DFT results

DFT (PBEsol) run on CuSn4 intermetallic (Ccce), under biaxial strain of +1.5% in the (010) plane (remark: doubtful: the k-mesh, or the interpolation on it, may be too coarse) finished: lattice constant b = 11.62 angstrom, theoretical density = 7.563 g/cm³, average nearest-neighbor distance = 2.763 angstrom, smallest first-neighbour distance of copper = 2.763 angstrom, longest Cu bond length in the first coordination shell = 2.792 angstrom, strain perpendicular to the (010) plane = -1.673 %